barium calcium zirconium oxide Ba2CaZr3O9 in Amm2; DFT-r2SCAN; computed band gap E_g 3.8 eV
GaAlPSb in R3m; HSE06@PBE; computed band gap E_g 0.9 eV
AlGa3As2P2 in Cmm2; DFT-PBE; computed band gap E_g 1.1 eV
zincblende GaAs (110) in F-43m, d_slab = 16.3 Å; HSE06@PBE; computed band gap E_g 1.3 eV [experiment: bulk GaAs (sphalerite, F-43m): band gap = 1.42 eV (298 K)]
ordered Zn0.5Cd0.5S in Cm; PBE+D3(BJ); computed band gap E_g 1.5 eV
BiSbTe3 in R3m; GLLB-SC; computed band gap E_g 0.3 eV
GeSb2Se2Te2 in R3m; DFT-HSE06; computed band gap E_g 0.5 eV
SrCd, (110) film, about 11 Å thick, with La for the outermost Sr; LDA (VWN); computed band gap E_g 0.0 eV
Ga2Al3P2As3 (010) in Cm, d_slab = 5.9 Å; DFT (LDA); computed band gap E_g 0.3 eV
Ta4InTe4Se4 (001) in F-43m, d_slab = 5.5 Å; DFT-PBEsol; computed band gap E_g 0.0 eV
cubic CsPbBr3 in Pm-3m; DFT (LDA); computed band gap E_g 1.5 eV
cesium potassium palladium chloride CsKPdCl4 in Imma; DFT-r2SCAN; computed band gap E_g 2.0 eV
potassium aluminum indium telluride K2AlInTe4 in I-42m; PBEsol0; computed band gap E_g 2.5 eV
K2PtC2 in P-3m1, (11-20) surface, 10.2 Å film; TPSS; computed band gap E_g 0.7 eV
ordered Hf0.5Zr0.5C (11-20) in P-6m2, d_slab = 5.0 Å; DFT-r2SCAN; computed band gap E_g 0.0 eV
lithium gallium aluminum oxide Li3Ga2AlO6 in C2/m, (010) facet, d_slab = 4.3 Å; HSE06@PBE; computed band gap E_g 3.7 eV